With PET-MAD-S 1.6 (machine-learned potential), we obtain for In$_{3}$ScS$_{6}$ in R32 (R32 order with 38% unlike pairs) an energy relative to the R3 ordering of -5.793 meV per atom.

Calculations on Li$_{2}$SiWO$_{6}$ in R$\bar{3}$ (R-3 order with 100% unlike pairs) with PBEsol0 (remark: doubtful: it includes the strain energy of another functional's geometry) yield an energy relative to the R3 ordering of 4.187 meV per atom.